DFT results

At the LDA level, MgZnIn [P-62m] shows a density of states within about 0.2 eV of the Fermi level of 0.297 states/eV per atom.
According to PBEsol, HfIrPtAu [Pmmm] has a density of states within about 0.2 eV of the Fermi level of 0.110 states/eV per atom, a shear modulus (Hill average) of 114.1 GPa, a Young's modulus (Hill average) of 296.5 GPa, a Poisson's ratio (Hill average) of 0.300, a longitudinal speed of sound in a polycrystal of 4.495 km/s and a transverse speed of sound in a polycrystal of 2.404 km/s.
According to r2SCAN, Ta2Se [P4/nmm] has a density of states within about 0.2 eV of the Fermi level of 0.603 states/eV per atom.
According to PBEsol, HfMoGe4 [C2/m] has a density of states within about 0.2 eV of the Fermi level of 0.302 states/eV per atom.
At the r2SCAN+D3(BJ) level, Hf2TaSe3Te3 [P3m1] ((0001) in-plane biaxial strain of -3%) shows a density of states within about 0.2 eV of the Fermi level of 0.404 states/eV per atom, an energy relative to the unstrained cell of 19.61 meV/atom and a mean in-plane stress, positive in tension of -4.080 GPa.
At the PBEsol level, TiVRu2Si4 [P4/mmm] (in the TiVNi2Si4 lattice) shows a density of states within about 0.2 eV of the Fermi level of 0.719 states/eV per atom, a spin polarisation near the Fermi level of 8.29 % and a largest spin moment on one atom of 0.520 μB.
At the HSE06 level, Hf2RuRh [Fm-3m] shows a density of states within about 0.2 eV of the Fermi level of 0.660 states/eV per atom and a mean Fermi velocity of 4.862 10⁵ m/s.
At the LDA level, MgPt5 [Cmmm] (-0.75% uniaxial strain along [100]) shows a density of states within about 0.2 eV of the Fermi level of 0.829 states/eV per atom.
At the r2SCAN+SOC level, Mo3Rh [Pm-3n] (in the Nb3Rh lattice) shows a density of states within about 0.2 eV of the Fermi level of 1.413 states/eV per atom.
At the r2SCAN level, WMoRu2 [Pmmm] (in the WMoPt2 lattice) shows a density of states within about 0.2 eV of the Fermi level of 1.188 states/eV per atom and a mean Fermi velocity of 4.380 10⁵ m/s.
According to rev-vdW-DF2, Zn2PtAg [P4/mmm] has a density of states within about 0.2 eV of the Fermi level of 0.285 states/eV per atom.
At the PBEsol level, K6Hg3O [C2/m] (pressure: 2 GPa) shows a density of states within about 0.2 eV of the Fermi level of 0.517 states/eV per atom.
At the rev-vdW-DF2 level, MgZrPdGa [F-43m] shows a density of states within about 0.2 eV of the Fermi level of 0.412 states/eV per atom and a mean Fermi velocity of 5.492 10⁵ m/s.
According to BEEF-vdW, Ti2V2C3N [Cmmm] has a density of states within about 0.2 eV of the Fermi level of 0.459 states/eV per atom.
At the r2SCAN+rVV10 level, HfNi2Si2 [I4/mmm] shows a density of states within about 0.2 eV of the Fermi level of 0.495 states/eV per atom.
At the r2SCAN level, RhIn2 [Cmc21] shows a density of states within about 0.2 eV of the Fermi level of 0.403 states/eV per atom.
According to WC, In2HfN3 [P-3m1] has a density of states within about 0.2 eV of the Fermi level of 0.301 states/eV per atom.
At the r2SCAN+SOC level, BaRhAg2 [R-3m] shows a density of states within about 0.2 eV of the Fermi level of 0.490 states/eV per atom and a mean Fermi velocity of 5.122 10⁵ m/s.
According to PBEsol, FePt3B2 [Fmm2] has a density of states within about 0.2 eV of the Fermi level of 0.696 states/eV per atom, a spin polarisation near the Fermi level of -43.76 % and a largest spin moment on one atom of 2.430 μB.
At the HSE06 level, Sr2CuZnO4 [P4/mmm] (+2% biaxial strain in the (001) plane, other dimensions held) shows a density of states within about 0.2 eV of the Fermi level of 0.073 states/eV per atom, an energy relative to the unstrained cell of 8.466 meV/atom and a mean in-plane stress, positive in tension of 4.010 GPa.
According to LDA, L10 AuCu [P4/mmm] (+2% uniaxial strain along [100]) has a density of states within about 0.2 eV of the Fermi level of 0.261 states/eV per atom and a mean Fermi velocity of 11.22 10⁵ m/s.
According to PBEsol, LaScCuSi2 [I-4m2] has a density of states within about 0.2 eV of the Fermi level of 0.518 states/eV per atom, a shear modulus (Hill average) of 51.03 GPa, a Young's modulus (Hill average) of 129.4 GPa, an elastic constant C11 of 159.7 GPa, an elastic constant C12 of 68.00 GPa and an elastic constant C13 of 60.29 GPa.
At the r2SCAN+SOC level, Co2Al2Ge [P-3m1] shows a density of states within about 0.2 eV of the Fermi level of 0.608 states/eV per atom.
According to HSE06, TiCu2Zn [Fm-3m] has a density of states within about 0.2 eV of the Fermi level of 0.308 states/eV per atom and a mean Fermi velocity of 5.711 10⁵ m/s.
At the HSE06 level, Y3Co2Ga [P4/mmm] ((001) in-plane biaxial strain of -2.25%) shows a density of states within about 0.2 eV of the Fermi level of 0.400 states/eV per atom, a spin polarisation near the Fermi level of 6.67 %, a largest spin moment on one atom of 1.644 μB, an energy relative to the unstrained cell of 9.272 meV/atom and a mean in-plane stress, positive in tension of -3.022 GPa.
According to PBEsol, Zr2FeZn [P4/mmm] has a density of states within about 0.2 eV of the Fermi level of 0.693 states/eV per atom, a mean Fermi velocity of 3.157 10⁵ m/s, a spin polarisation near the Fermi level of 17.03 %, a shear modulus (Hill average) of 36.50 GPa, a Young's modulus (Hill average) of 100.2 GPa and an elastic constant C11 of 200.5 GPa.
At the HSE06 level, ZrRhAu2 [P4/mmm] shows a density of states within about 0.2 eV of the Fermi level of 0.716 states/eV per atom and a mean Fermi velocity of 3.157 10⁵ m/s.
According to LDA (VWN), ScZn2 [P-3m1] has a density of states within about 0.2 eV of the Fermi level of 0.589 states/eV per atom.
At the vdW-DF2 level, fluorite-type NiSi2 shows a density of states within about 0.2 eV of the Fermi level of 0.328 states/eV per atom and a mean Fermi velocity of 7.421 10⁵ m/s.
According to GAM, Zr2ReRh [P4/mmm] (in the Zr2FeRh lattice) has a density of states within about 0.2 eV of the Fermi level of 0.337 states/eV per atom.
At the optB88-vdW level, CaCu2Si [R-3m] shows a density of states within about 0.2 eV of the Fermi level of 0.316 states/eV per atom and a mean Fermi velocity of 7.023 10⁵ m/s.
At the r2SCAN+SOC level, ReRh2 [Immm] shows a density of states within about 0.2 eV of the Fermi level of 0.846 states/eV per atom and a mean Fermi velocity of 4.603 10⁵ m/s.